the reaction Ir(C2H4)2Cp(g) + 18 HCOOH(g) → Ir(s) + 27 CO(g) + 31/2 H2(g) + 9 H2O(g); RPBE//rev-vdW-DF2 (remark: this method missed its lab check, putting depositions too far uphill); electronic reaction energy 23.26 eV; reaction free energy with each gas at 1 bar (200 °C) -3.23 eV; reaction free energy with each gas at 1 bar (300 °C) -7.79 eV; reaction free energy with each gas at 1 bar (400 °C) -12.36 eV